Simulation summary

An O atom (neighbours Zn at 1.96 Å (which has 4 O), Zn at 1.98 Å (4 O), In at 2.05 Å (4 O); 2.93 Å from the defect) at an O vacancy (charge +2; the missing O was bonded to 1 In and 2 Zn; nearest metals Zn at 1.9 Å, Zn at 2.3 Å, In at 2.4 Å, Zn at 3.3 Å and In at 3.3 Å) in amorphous InGaZnO4 (cooled at 270 K/ps) was studied in HSE06 ΔSCF on r²SCAN geometries (remark: not checked against measurements; a learned potential made the glass; without the cell's charged background, about 0.2 eV higher per unit of positive charge), where its ΔBE(O 1s) relative to the O mean in the defect-free film equals -0.04 eV.